WRu3IrSi5 (P4mm) by MACE-MPA-0 (machine-learned potential) (remark: without LO-TO splitting) -> highest optical phonon frequency at Γ 384 cm⁻¹
CH3GeNO (Pnma), P = 2 GPa by HSE06+BSE -> lowest direct exciton binding energy 2.013 eV, lowest optically allowed excitonic transition energy 4.985 eV, n(589 nm) with excitonic effects 1.796
Sr3Y4O9 (R3) by MACE-MPA-0 (machine-learned potential) -> bulk elastic modulus 107 GPa
Ag3CuS2 (I4_1/a), +1.6% (001) biaxial strain, out-of-plane dimension fixed by r2SCAN (remark: doubtful) -> hole effective mass (harmonic mean over directions) 0.735 m_0